Crystal	Symmetry	System	Method	Result
SnSi2	I-4m2	-1% biaxial strain parallel to (001)	GFN1-xTB (tight binding)	strain energy 1.470 meV per atom; mean in-plane stress σ_∥ (positive = tensile) -0.950 GPa
W3MoS4Te4	P3m1	-3% biaxial strain parallel to (0001)	PET-OMAD-S+D3(BJ) (machine-learned potential)	strain energy 26.47 meV per atom; mean in-plane stress σ_∥ (positive = tensile) -7.544 GPa
Cu2SnTe3	Imm2	+0.8% biaxial strain parallel to (001)	HSE06	strain energy 0.730 meV per atom; mean in-plane stress σ_∥ (positive = tensile) 0.496 GPa
antifluorite Li2O	-	uniaxial strain ∥ [110]: +2.4%	rigid-ion Morse (force field)	strain energy 2.166 meV per atom; uniaxial tensile stress (negative in compression) 3.514 GPa